Calculated properties

1. D022 Pd3In: HSE12s cell volume per atom 16 Å^3/atom
2. barium calcium zinc telluride BaCaZnTe3 (space group Cmcm): DFT-HSE06 cell volume per atom 34 Å^3/atom